Calculated properties

r2SCAN+rVV10 run on a shorted capacitor of tetragonal (P4mm) PbTiO3 (001) between SrO-ended SrRuO3(001) electrodes, 17 cation planes thick, ending in TiO2, cubic perovskite SrRuO3 strained to fit the film, abrupt single-domain model, with Zr in place of all the outermost cations at its top interface, polarized toward the top interface, at the interface that the polarization points away from (remark: not checked against measurements) finished: areal density of contacts between titanium in the film and oxygen in the electrode = 6.6 per nm², min. contact length (film Ti to electrode O) = 2.20 Å, average Ti(film)–O(electrode) contact distance = 2.20 Å, areal density of contacts between oxygen in the film and strontium in the electrode = 26.6 per nm², min. contact length (film O to electrode Sr) = 2.58 Å, average O(film)–Sr(electrode) contact distance = 2.58 Å